DFT results

DFT-PBEsol run on Hf2S in P63/mmc, (10-10) surface plane, 11.6 Å film finished: electronic density of states near the Fermi level (within about 0.2 eV) = 0.717 states/eV per atom
DFT-PBEsol run on PtAu in R-3m, (10-10) surface plane, 4.9 Å film finished: electronic density of states near the Fermi level (within about 0.2 eV) = 1.008 states/eV per atom
DFT-PBE run on HfCu in Pm-3m, (110) surface, 9.0 Å film finished: electronic density of states near the Fermi level (within about 0.2 eV) = 1.174 states/eV per atom
DFT-PBEsol run on CuInAl, (110) surface slab, about 9 Å thick, with Tl for the outermost In (remark: doubtful) finished: electronic density of states near the Fermi level (within about 0.2 eV) = 0.467 states/eV per atom
PW91 run on Pb4SiGe in P4/mmm, (101) surface, 12.4 Å film finished: electronic density of states near the Fermi level (within about 0.2 eV) = 0.530 states/eV per atom
DFT (r2SCAN) run on Pt2GeSi in Pmma, (100) surface plane, 4.9 Å film finished: electronic density of states near the Fermi level (within about 0.2 eV) = 0.148 states/eV per atom
DFT-PBE run on CoAgAs4 in P21/c, (010) surface plane, 6.0 Å film finished: electronic density of states near the Fermi level (within about 0.2 eV) = 0.270 states/eV per atom
DFT (LDA) run on CoCuAl2 in Cmmm, (010) surface plane, 5.6 Å film finished: electronic density of states near the Fermi level (within about 0.2 eV) = 0.769 states/eV per atom
DFT-PBE run on CaFe2PAs in I4mm finished: electronic density of states near the Fermi level (within about 0.2 eV) = 0.434 states/eV per atom
r²SCAN+rVV10 run on HfCoSi in F-43m, (110) surface plane, 6.1 Å film finished: electronic density of states near the Fermi level (within about 0.2 eV) = 0.713 states/eV per atom, spin polarization around the Fermi energy = 5.05 %, max. atomic spin moment ms = 0.126 μ_B
rev-vdW-DF2 run on BiCrS2Br2 in Pmm2 finished: electronic density of states near the Fermi level (within about 0.2 eV) = 0.245 states/eV per atom, spin polarization around the Fermi energy = 99.96 %, max. atomic spin moment ms = 2.977 μ_B
DFT (LDA) run on MgAl in Fd-3m, (001) surface, 6.4 Å film (remark: doubtful) finished: electronic density of states near the Fermi level (within about 0.2 eV) = 0.537 states/eV per atom
DFT (LDA) run on HfVSi4 in Amm2 finished: electronic density of states near the Fermi level (within about 0.2 eV) = 0.617 states/eV per atom
r²SCAN+rVV10 run on HfPtGe2 in Pmn21 finished: electronic density of states near the Fermi level (within about 0.2 eV) = 0.357 states/eV per atom
DFT-PBE run on MnP-type PdSi, (100) surface plane, 8.3 Å film finished: electronic density of states near the Fermi level (within about 0.2 eV) = 0.387 states/eV per atom
DFT-PBEsol run on ZrTi4N5 in C2/m, (100) surface plane, 8.8 Å film finished: electronic density of states near the Fermi level (within about 0.2 eV) = 0.427 states/eV per atom